First-principles data

With HSE06, we obtain for rhenium replacing aluminum in wurtzite AlN (net spin 2 μB at charge +2 and 1 μB at charge +1) a charge-state transition level (2+/+) referenced to the VBM of 2.33 eV and a charge-state transition level (2+/+) under the CBM of 3.26 eV. Calculations on lead replacing zinc in zinc-blende ZnS [F-43m] (in its lowest form at each charge) with HSE06 (remark: not checked against measurements) yield a charge-state transition level (+/0) referenced to the VBM of 1.12 eV, a pressure coefficient of the (+1/0) charge transition level with respect to the valence band edge of 13 meV/GPa and a pressure coefficient of EC − ε(+1/0) of 50 meV/GPa. Calculations on Fe on Al's site in rhombohedral LaAlO3 [R-3c] (in its lowest form at each charge) with DD-r2SCAN (remark: not checked against measurements) yield a charge-state transition level (0/−) referenced to the VBM of 4.37 eV. Calculations on N on O's site next to a vacancy of O in α-Al2O3 [R-3c] (net spin 0 μB at charge +3 and 1 μB at charge +2, in a metastable form at charge +3) with HISS (remark: this method missed its lab check) yield a charge-state transition level (3+/2+) referenced to the VBM of 1.33 eV and a charge-state transition level (3+/2+) under the CBM of 8.12 eV.